First-principles data

| formula | space group | system | method | remark | result |
|---|---|---|---|---|---|
| a-Al<sub>2</sub>O<sub>3</sub>/a-InGaZnO<sub>4</sub> stack | - | Al atom (bonded to 4 O at 1.74 to 1.79 Å; 2.2 Å from the defect's centre; 0.1 Å into the amorphous InGaZnO4 from the interface) at an O vacancy (charge 0; 0.2 Å into the amorphous InGaZnO4 from the interface) in a stack | PBEsol ΔSCF on HSE06 geometries | atoms' shifts narrowly missed their lab check; one small model of the interface; the frozen core made Al's shifts 12% off in test molecules | ΔBE (Al 2p, same atom, with defect minus without) 0.10 eV; initial-state term of ΔE<sub>B</sub>(Al 2p) relative to the same atom in the defect-free model 0.13 eV; ΔE<sub>B</sub>^final(Al 2p), screening term only, vs. the same atom without the defect -0.03 eV |
| alpha-Al2O3 | R-3c | Ca on Al's site next to N on O's site, charge 0, atom: Al with 5 O at 1.77 to 2.16 Å and 1 N at 1.90 Å, 1.9 Å from the defect | PBEsol ΔSCF on r2SCAN geometries | such values missed their lab check, which had only other elements | Al 2p core-level shift (CLS) referenced to the ideal bulk crystal -0.20 eV |
| h-BN | - | nearest-neighbor Al<sub>B</sub>–C<sub>B</sub> pair, at the measured lattice, charge -1, atom: Al with 3 N at 1.81 to 1.87 Å and 1 B at 2.18 Å, part of the defect | PBEsol ΔSCF on r2SCAN geometries | such values missed their lab check, which had only other elements | Al 2p core-level binding energy shift relative to substitutional Al on the B site in charge state 0 -1.92 eV |
| AlN | - | nearest-neighbor Li<sub>Al</sub>–V<sub>N</sub> pair, charge -1, atom: Al with 3 N at 1.89 to 1.90 Å, 1.9 Å from the defect | PBEsol ΔSCF on r2SCAN geometries | such values missed their lab check, which had only other elements | Al 2p core-level shift (CLS) referenced to the ideal bulk crystal -0.24 eV |